First-principles data

r²SCANh run on Li2Ge2Te3 (space group Cm) finished: energy of formation = -0.47 eV/atom
DFT (r2SCAN) run on HfSnO4 (space group P-42_1m) finished: energy of formation = -2.79 eV/atom
rev-vdW-DF2 run on arsenic monoselenide (space group Cmcm) finished: energy of formation = 0.08 eV/atom; vs measured: As4Se4 (monoclinic, P21/c): formation enthalpy = -154 kJ/mol (298.15 K)
DFT-PBEsol run on BaTa2Nb5O9 (space group P4/mmm) finished: energy of formation = -2.40 eV/atom
r²SCAN+rVV10 run on LiRaN (space group Pnma) finished: energy of formation = -0.42 eV/atom
r²SCAN+rVV10 run on carbon dioxide (space group R-3m) finished: energy of formation = -1.37 eV/atom
r²SCAN+rVV10 run on CaBi2O4 (space group Pbam) finished: energy of formation = -1.88 eV/atom
DFT (r2SCAN) run on In5S7 (space group C2/m) finished: energy of formation = -0.67 eV/atom